Calculated properties

GGA-PBE gives the (001) surface of CoCu2 in I4/mmm (22.5 Å film) a density of states within about 0.2 eV of the Fermi level of 0.853 states/eV per atom, a spin polarisation near the Fermi level of -61.90 % and a largest spin moment on one atom of 1.647 μB.